{"compound": "YSc7B16", "space_group": "P6/mmm", "method": "DFT-r2SCAN", "formation energy per atom [eV per atom]": -0.86}
{"compound": "YCuAs2", "space_group": "P4/nmm, #129", "method": "DFT-r2SCAN", "crystallographic density Dx [g/cm³]": 6.71, "energy above the convex hull of competing phases [meV/atom]": -24, "cohesive energy per atom [eV per atom]": 4.37, "density of states at the Fermi level [per eV per atom]": 0.21}